Computed values

Task: estimate the HSE06 result for a Mg atom occupying an In lattice site (Mg_In) in BaInBi₄ (No. 216) (1 out of 4) (remark: doubtful: it includes the strain energy of another functional's geometry).
Answer: substitution energy 0.42 eV

Task: estimate the LDA result for a Mg atom occupying an Ag lattice site (Mg_Ag) in La₂RuAgC (No. 123) (1 out of 6) (remark: doubtful: it includes the strain energy of another functional's geometry).
Answer: substitution energy 0.30 eV

Q: What does r²SCAN give for La substituting for Sc in 2H-ScCuO2 (P63/mmc) (1 in 8) (remark: doubtful: two programs disagree under PBEsol)?
A: The substitution energy is 1.55 eV.

Task: estimate the LDA result for a Pt atom occupying a Ni lattice site (Pt_Ni) (next to 12 Ni) in Ni₇Sn (No. 225) (1 out of 28) (remark: doubtful: it includes the strain energy of another functional's geometry).
Answer: substitution energy -0.73 eV

Task: estimate the PBEsol result for a Ga atom occupying a Sn lattice site (Ga_Sn) in Au₄In₂SnSb (No. 139) (1 out of 4) (remark: doubtful).
Answer: substitution energy 0.04 eV

Task: estimate the PBEsol result for Sb substituting for Nb in Ta6Nb2CN3 (P2/m) (1 in 4).
Answer: substitution energy 3.83 eV

Task: estimate the PET-MAD-S 1.6 (machine-learned potential) result for a Ti atom occupying a Zr lattice site (Ti_Zr) in Zr₄AuAs (No. 124) (1 out of 16).
Answer: substitution energy 0.48 eV

Task: estimate the r2SCAN+rVV10 result for a Fe atom occupying a Ni lattice site (Fe_Ni) (site 1 of 5) in TaNi₁₄Ga (No. 123) (1 out of 28) (remark: doubtful: it includes the strain energy of another functional's geometry).
Answer: substitution energy -0.72 eV

Q: What does r²SCAN give for a Rh atom occupying a Pt lattice site (Rh_Pt) in Cu3Au-type PtCu₃ (1 out of 8)?
A: The substitution energy is 0.86 eV.

Task: estimate the r²SCAN result for a Pd atom occupying a Zn lattice site (Pd_Zn) in ZnO (1 out of 18).
Answer: substitution energy 4.49 eV

Task: estimate the PBEsol result for a Zn atom occupying a Mg lattice site (Zn_Mg) (next to 4 Hf and 8 In) in Mg₃HfIn₄ (No. 12) (1 out of 12).
Answer: substitution energy 0.12 eV

Q: What does MS-B86bl give for an O atom occupying a N lattice site (O_N) (next to 2 Fe) in Ac₂FeN₃ (No. 71) (1 out of 18) (remark: doubtful: it includes the strain energy of another functional's geometry)?
A: The substitution energy is -3.16 eV.

Q: What does PBEsol give for a Ca atom occupying a Sr lattice site (Ca_Sr) (6-fold site) in palmierite-type Sr₃V₂O₈ (1 out of 12)?
A: The substitution energy is 0.37 eV.

Task: estimate the vdW-DF2 result for a Ga atom occupying a Ge lattice site (Ga_Ge) (next to 2 Ge and 2 Si) in GeSi₂ (No. 69) (1 out of 12) (remark: doubtful: it includes the strain energy of another functional's geometry).
Answer: substitution energy 0.22 eV

Task: estimate the PET-OMat-S (machine-learned potential) result for an Ag atom occupying an Al lattice site (Ag_Al) in AlSb (1 out of 27).
Answer: substitution energy 1.38 eV

Task: estimate the PET-OMAD-S (machine-learned potential) result for a S atom occupying a Te lattice site (S_Te) (3-fold site) in AgTe₃I (No. 53) (1 out of 24).
Answer: substitution energy 0.02 eV

Q: What does r2SCAN+D3(BJ) give for a vanadium atom occupying a Ge lattice site in orthorhombic CuGeO₃ (1 out of 8) (remark: not the ground state)?
A: The substitution energy is -2.10 eV.

Q: What does MACE-MPA-0 (machine-learned potential) give for a Cd atom occupying an Au lattice site (Cd_Au) (site 4 of 5) in Mg₃Au₁₂In (No. 123) (1 out of 24)?
A: The substitution energy is 0.11 eV.

Task: estimate the HSE06 result for a Sn atom occupying a Mg lattice site (Sn_Mg) in Mg₂LaPt₂ (No. 10) (1 out of 12) (remark: doubtful: it includes the strain energy of another functional's geometry).
Answer: substitution energy -0.07 eV

Q: What does LDA give for a Ge atom occupying an As lattice site (Ge_As) in CuAsSe (No. 62) (1 out of 8) (remark: doubtful: it includes the strain energy of another functional's geometry)?
A: The substitution energy is -0.27 eV.

Q: What does PBEsol give for a Pt atom occupying a Ge lattice site (Pt_Ge) in NbGe₂ (No. 153) (1 out of 18)?
A: The substitution energy is 0.37 eV.

Q: What does LDA give for Si substituting for Ga (site 1 of 2) in InGa2Al2Sb5 (Cm) (1 in 6) (remark: doubtful: it includes the strain energy of another functional's geometry)?
A: The substitution energy is 1.12 eV.

Q: What does vdW-DF-cx give for an Au atom occupying a Ru lattice site (Au_Ru) (4-fold site) in MgRu₆As₄ (No. 187) (1 out of 18) (remark: doubtful: it includes the strain energy of another functional's geometry)?
A: The substitution energy is 0.56 eV.

Q: What does r2SCAN+SOC give for Si substituting for P (site 6 of 7) in Ga4Al4P7As (Cm) (1 in 21) (remark: doubtful: it includes the strain energy of another functional's geometry)?
A: The substitution energy is 2.73 eV.

Task: estimate the WC result for Mn substituting for Cu in delafossite YCuO2 (R-3m) (1 in 7) (remark: doubtful: it includes the strain energy of another functional's geometry).
Answer: substitution energy -0.08 eV

Task: estimate the HSE06 result for a Mn atom occupying a Cd lattice site (Mn_Cd) (site 1 of 2) in Mg₂BeCdS₄ (No. 160) (1 out of 6) (remark: doubtful: it includes the strain energy of another functional's geometry).
Answer: substitution energy -1.03 eV

Q: What does r2SCAN+D3(BJ)-ATM give for an Ag atom occupying a Pd lattice site (Ag_Pd) in SrPdBi₂O₆ (No. 146) (1 out of 4) (remark: doubtful: the cells may differ in a second way, such as a distortion that only some of them made, so their differences needn't come from the stated change)?
A: The substitution energy is 0.77 eV.

Task: estimate the r2SCAN+SOC result for S substituting for Bi in La2AsBi (R-3m) (1 in 7) (remark: doubtful: it includes the strain energy of another functional's geometry).
Answer: substitution energy -2.28 eV

Task: estimate the PBEsol result for a N atom occupying an O lattice site (N_O) (site 1 of 2) in Sc₂CoSnO₆ (No. 146) (1 out of 24) (remark: doubtful: two programs disagree under PBEsol).
Answer: substitution energy 3.77 eV

Task: estimate the LDA result for a P atom occupying an O lattice site (P_O) (site 4 of 11) in Bi₄Ta₂O₁₁ (No. 2) (1 out of 22) (remark: doubtful: it includes the strain energy of another functional's geometry).
Answer: substitution energy 5.90 eV

Q: What does HSE06 give for a Zr atom occupying a La lattice site (Zr_La) (9-fold site) in ordered La₄As₂.₅P₀.₅ (No. 82) (1 out of 16) (remark: doubtful)?
A: The substitution energy is 1.27 eV.

Task: estimate the vdW-DF3-opt1 result for an Au atom occupying a Pt lattice site (Au_Pt) in Pt₂In₃ (No. 164) (1 out of 18) (remark: doubtful: it includes the strain energy of another functional's geometry).
Answer: substitution energy 0.83 eV